Computed values

formula & symmetry & method & shortest nearest-neighbor distance [angstrom] \\
\hline
monoclinic Zr3Ti2TaN6 & C2/m & r²SCAN & 2.164 \\
BaCuSn & C2/m & r²SCAN & 2.564 \\
monoclinic SrPdIn4 & P2_1/m & r²SCAN & 2.668 \\
monoclinic Pd8AgTe2 & C2/m & GGA-PBEsol & 2.597 \\
monoclinic Cs2SrZn2S4 & C2/m & GGA-PBEsol & 2.269 \\
monoclinic YPt2In & P2_1/m & r²SCAN & 2.771 \\
monoclinic La2ZnPtO6 & P2_1/c & r²SCAN & 2.026 \\
monoclinic Ba2CoN2 & C2/m & GGA-PBEsol & 1.801 \\
Ti4Mo3 & Cm & r²SCAN & 2.584 \\
Mn2Sn3O8 & C2/m & HSE & 2.026 \\
monoclinic Ba6O5F & C2/m & r²SCAN & 2.671 \\
Co2Hf3Ge4 & C2/m & GGA-PBEsol & 2.291 \\
monoclinic AuAlS2 & P2/c & HSE & 2.336 \\
monoclinic BaPd8P2 & C2/m & r²SCAN & 2.256 \\
NaGaAs & C2/m & HSE & 2.516 \\
monoclinic Zr2Ti3Si4 & P2_1/c & r²SCAN & 2.409 \\
monoclinic AgCdGaTe3 & Cm & HSE & 2.584 \\
monoclinic Al2O3 & C2/c & HSE & 1.762 \\
monoclinic Sc6SbSe5 & C2/m & r²SCAN & 2.687 \\
monoclinic Cu7Al3 & C2/m & r²SCAN & 2.506 \\
monoclinic RuCu5 & C2/m & r²SCAN & 2.501 \\
monoclinic BaIn3Bi2 & C2/m & r²SCAN & 2.911 \\
monoclinic Tl2WCl4Br2 & C2/m & GGA-PBEsol & 2.345 \\
Nb2CoSi2 & C2/m & r²SCAN & 2.194 \\